| compound | space group | case | functional | remark | electron effective mass m* [m0] |
|---|---|---|---|---|---|
| Zn4TeSe3 | #215 | - | DFT (PBEsol) | - | 0.09 |
| Sn3SiO8 | #5 | - | DFT (PBE) | - | 0.49 |
| Al4As3P | #215 | - | DFT (PBEsol) | - | 0.30 |
| TiGe2O6 | #15 | - | r2SCAN meta-GGA | - | 1.83 |
| LuSc2TaO7 | C2221 | - | WC | doubtful | 1.09 |
| K2TlBi3S6 | #12 | - | r2SCAN meta-GGA | - | 0.28 |
| In4Ga2ScAlN8 | #5 | - | DFT (PBE) | - | 0.15 |
| YScTa2O8 | #3 | - | r2SCAN meta-GGA | doubtful | 1.89 |
| Zr2IrAuSn2 | #160 | - | DFT (PBE) | - | 0.62 |
| MgZnAl8Hf2N12 | #8 | - | DFT (PBE) | - | 0.40 |
| Al5InAs2P4 | P1 | - | DFT (PBEsol) | doubtful | 0.32 |
| rhombohedral BiI3 | R-3 | sheet, 2 layers | revTPSS | doubtful: the result may have an error that comes from the set-up or the analysis | 0.43 |
| CsPbBrCl2 | P4/mmm | - | DFT-LDA | - | 0.17 |
| Ga4SbAs2P | #111 | - | PBEsol+D3(BJ) | doubtful: the gap is so narrow that the bands may be inverted | 0.03 |
| Mg2SnGeO6 | R3 | - | r2SCAN meta-GGA | - | 0.31 |
| TiSnGeSiO8 | P1 | - | DFT (PBEsol) | - | 1.01 |